Simulation summary

crystal; symmetry; method; result
Ga9 Ir2 La3; Immm; r²SCAN; "field gradient Vzz (Ir) -9.46 ×10²¹ V/m²; field gradient's asymmetry (Ir) 0.38; quadrupole coupling size (Ir) 187 MHz; highest NQR line (Ir) 95.6 MHz"
Ba1 Fe2 Ir1 O8; C2/m; r²SCAN+U; "field gradient Vzz (Ir) -10.8 ×10²¹ V/m²; field gradient's asymmetry (Ir) 0.78; quadrupole coupling size (Ir) 213 MHz; highest NQR line (Ir) 117 MHz"
Au2 In1 Te4; I41/amd; r²SCAN+rVV10; "field gradient Vzz (Au) 20.8 ×10²¹ V/m²; field gradient's asymmetry (Au) 0.12; quadrupole coupling size (Au) 275 MHz; highest NQR line (Au) 138 MHz"
Ge2 Ir1 Pd3; Ibam; r²SCAN; "field gradient Vzz (Ir) 14.8 ×10²¹ V/m²; field gradient's asymmetry (Ir) 0.90; quadrupole coupling size (Ir) 292 MHz; highest NQR line (Ir) 165 MHz"
Ni3 Pt2 Rh1; P4/mmm; r²SCAN; "field gradient Vzz (Pt) 7.41 ×10²¹ V/m²; field gradient's asymmetry (Pt) 0.00"
Ir1 Ni1 Ta1; C2/m; r²SCAN; "field gradient Vzz (Ir) 5.25 ×10²¹ V/m²; field gradient's asymmetry (Ir) 0.64"
Mg5 Pt2 Y1; Immm; r²SCAN; "field gradient Vzz (Pt) -7.91 ×10²¹ V/m²; field gradient's asymmetry (Pt) 0.08"
Ir2 Pd3; R-3m; r²SCAN; "field gradient Vzz (Ir) 4.84 ×10²¹ V/m²; field gradient's asymmetry (Ir) 0.00; quadrupole coupling size (Ir) 95.4 MHz; highest NQR line (Ir) 47.7 MHz"
Hf2 Pt2 Sr1; I4/mmm; r²SCAN; field gradient Vzz (Hf) 23.4 ×10²¹ V/m²
Au1 Cs1 Te3; C2/c; r²SCAN+rVV10; "field gradient Vzz (Au) -42.5 ×10²¹ V/m²; field gradient's asymmetry (Au) 0.01"
Sc5Co4Pt; P4/mmm; r²SCAN; "field gradient Vzz (Pt) -12.3 ×10²¹ V/m²; field gradient's asymmetry (Pt) 0.00"
Eu1 Ge7 Ir3; R-3c; r²SCAN; "field gradient Vzz (Eu) 2.38 ×10²¹ V/m²; quadrupole coupling size (Eu) 52.0 MHz; highest NQR line (Eu) 15.6 MHz; field gradient Vzz (Ir) 8.36 ×10²¹ V/m²; field gradient's asymmetry (Ir) 0.72"
VPtB; Cmcm; r²SCAN; "field gradient Vzz (B) -0.28 ×10²¹ V/m²; field gradient's asymmetry (B) 0.87; quadrupole coupling size (B) 0.276 MHz; highest NQR line (B) 0.155 MHz"
Au6 In1 Pt1; Amm2; r²SCAN; "field gradient Vzz (Pt) 5.02 ×10²¹ V/m²; field gradient's asymmetry (Pt) 0.49"
BaLaAuTe3; P21/m; r²SCAN+rVV10; "field gradient Vzz (Au) 7.56 ×10²¹ V/m²; field gradient's asymmetry (Au) 0.20; quadrupole coupling size (Au) 100 MHz; highest NQR line (Au) 50.3 MHz"
Cr1 Ir2 Rh6; C2/m; r²SCAN; "field gradient Vzz (Ir) -1.97 ×10²¹ V/m²; field gradient's asymmetry (Ir) 0.71"
Ca2PtCu; Amm2; r²SCAN; "field gradient Vzz (Pt) 12.7 ×10²¹ V/m²; field gradient's asymmetry (Pt) 0.53"
YV2Ir2; I4/mmm; r²SCAN; "field gradient Vzz (Ir) -19.1 ×10²¹ V/m²; field gradient's asymmetry (Ir) 0.00; quadrupole coupling size (Ir) 377 MHz; highest NQR line (Ir) 189 MHz"
Ag1 Au1 Cs4 Sb2; C2/m; r²SCAN+rVV10; "field gradient Vzz (Au) -49.6 ×10²¹ V/m²; field gradient's asymmetry (Au) 0.08; quadrupole coupling size (Au) 656 MHz; highest NQR line (Au) 328 MHz"
Au1 Se1 Tl1; Imma; r²SCAN+rVV10; "field gradient Vzz (Au) -46.7 ×10²¹ V/m²; field gradient's asymmetry (Au) 0.02; quadrupole coupling size (Au) 618 MHz; highest NQR line (Au) 309 MHz"
Au1 Cu1 In2; Amm2; r²SCAN; "field gradient Vzz (Au) 18.3 ×10²¹ V/m²; field gradient's asymmetry (Au) 0.10"
Ca2 Ir1 Ni3 Sb4; P-4m2; r²SCAN; "field gradient Vzz (Ir) -8.03 ×10²¹ V/m²; field gradient's asymmetry (Ir) 0.00"
Ga1 Nb6 Pt1; I4/mmm; r²SCAN; "field gradient Vzz (Pt) -7.37 ×10²¹ V/m²; field gradient's asymmetry (Pt) 0.00"
Ir1 Mo1 Nb6; Amm2; r²SCAN; "field gradient Vzz (Ir) 3.81 ×10²¹ V/m²; field gradient's asymmetry (Ir) 0.65"
F6 Ir1 Na1 Tl1; P-31c; r²SCAN; field gradient Vzz (Tl) -5.56 ×10²¹ V/m²
Ga3 Pt1 Y2; Fmmm; r²SCAN; "field gradient Vzz (Pt) 38.8 ×10²¹ V/m²; field gradient's asymmetry (Pt) 0.05"
Ga9 Pt2 Sc3; Immm; r²SCAN; "field gradient Vzz (Pt) -4.36 ×10²¹ V/m²; field gradient's asymmetry (Pt) 0.19"
Al1 Au1 Sr1; P-6m2; r²SCAN; "field gradient Vzz (Au) 34.7 ×10²¹ V/m²; field gradient's asymmetry (Au) 0.00"
Mg8 Pt1 Si2; C2/m; r²SCAN; "field gradient Vzz (Pt) 11.5 ×10²¹ V/m²; field gradient's asymmetry (Pt) 1"
C18H14AuCl2PS; P-1; r²SCAN+rVV10; "field gradient Vzz (Au) 22.1 ×10²¹ V/m²; field gradient's asymmetry (Au) 0.58; quadrupole coupling size (Au) 292 MHz; highest NQR line (Au) 154 MHz"
Al12 Ba1 Pt6; R-3m; r²SCAN; "field gradient Vzz (Pt) -7.35 ×10²¹ V/m²; field gradient's asymmetry (Pt) 0.29"
In1 Pt4 Y1; F-43m; r²SCAN; "field gradient Vzz (Pt) -31.0 ×10²¹ V/m²; field gradient's asymmetry (Pt) 0.00"